First-principles data

tetragonal TaAg2Cu (space group P4/mmm) by r2SCAN meta-GGA -> near-Fermi-level density of states (DOS, window half-width ≈ 0.4 eV) 0.501 states/eV per atom
Ba3Si2GeO9 (space group R-3m) by DFT (PBEsol) -> mh* (harmonic average over directions) 1.580 mₑ, isotropic shear modulus μ (Hill approximation) 86.04 GPa, Young's modulus E in the Hill approximation 213.8 GPa, elastic modulus C11 260.7 GPa, elastic modulus C12 90.01 GPa, elastic modulus C13 43.65 GPa
Ag3Cu (space group R-3m), (11-20) surface, 7.0 Å film by DFT (PBEsol) -> vacuum work function 4.3 eV
(101)-oriented tetragonal La4YGa5 surface (space group P4/mmm), 10.8 Å thick film by HSE12s -> vacuum work function 3.2 eV